| Formula | Method | Remark | Result |
|---|---|---|---|
| SrZrO3/BaTiO3 on SrZrO3(001) | a dielectric-dependent hybrid + spin-orbit coupling | this method failed a lab check: barrier for electrons | CBO (second layer − the first layer) -1.95 eV |
| AlSb/InAs0.4375P0.5625 interface, coherently strained to (110)-oriented InAs0.4375P0.5625 | HSE06 + spin-orbit coupling | - | CBO (second layer − the first layer) -0.720 eV; VBO (first layer − the second layer) 0.645 eV; computed band gap of the first layer 0.950 eV; computed band gap of the second layer 0.875 eV |
| In0.375Al0.375Ga0.25Sb/In0.5625Al0.25Ga0.1875Sb interface, coherently strained to (001)-oriented In0.1875Ga0.8125Sb | HSE06 + spin-orbit coupling | - | CBO (second layer − the first layer) -0.138 eV; VBO (first layer − the second layer) -0.0952 eV; computed band gap of the first layer 0.849 eV; computed band gap of the second layer 0.616 eV |
| In0.125Al0.875N/AlN interface, coherently strained to (0001)-oriented AlN | HSE06 + spin-orbit coupling | - | CBO (second layer − the first layer) 0.869 eV; computed band gap of the first layer 4.46 eV; computed band gap of the second layer 5.64 eV |
| AlSb/Zn0.9375Mg0.0625Te on AlSb(110) | HSE06 + spin-orbit coupling | this method failed a lab check: barrier for electrons | CBO (second layer − the first layer) -0.104 eV |
| Zn0.375Cd0.625Se/Hg0.4375Mg0.5625Se interface, coherently strained to (001)-oriented InP | HSE06 + spin-orbit coupling | - | CBO (second layer − the first layer) -0.185 eV; VBO (first layer − the second layer) 0.101 eV; computed band gap of the first layer 1.62 eV; computed band gap of the second layer 1.53 eV |
| Si0.3125Ge0.6875/Si0.375Ge0.625 on Si(001) | HSE06 + spin-orbit coupling | - | CBO (second layer − the first layer) -0.0213 eV; VBO (first layer − the second layer) 0.0634 eV; computed band gap of the first layer 0.651 eV; computed band gap of the second layer 0.693 eV |
| CdTe/Cd0.8125Mg0.1875S0.0625Se0.0625Te0.875 on CdTe(001) | HSE06 + spin-orbit coupling | - | CBO (second layer − the first layer) -0.0127 eV; VBO (first layer − the second layer) 0.129 eV; computed band gap of the first layer 1.27 eV; computed band gap of the second layer 1.38 eV |